First-principles data

- an O vacancy with added NH near the interface of orthorhombic HfO2(100) on amorphous SiO2, 0.7 Å into the orthorhombic HfO2 from interface 1: DFT (r2SCAN) (remark: one site in one model; shallow levels aren't counted; the passivant doesn't stay bonded at the defect; includes a wider rearrangement of the stack; its depth differs with its charge) favored charge state at E_F = E_V of orthorhombic HfO2 5 e, most stable charge state for E_F at the conduction band minimum of orthorhombic HfO2 0.00 e
- an O vacancy near the interface of orthorhombic HfO2(100) on amorphous Al2O3, 1.9 Å into the amorphous Al2O3 from interface 2, at a site bonded to 3 Al: HISS (remark: one site in one model; shallow levels aren't counted; a lower structure may be missing) favored charge state at E_F = E_V of orthorhombic HfO2 2 e, most stable charge state for E_F at the conduction band minimum of orthorhombic HfO2 0.00 e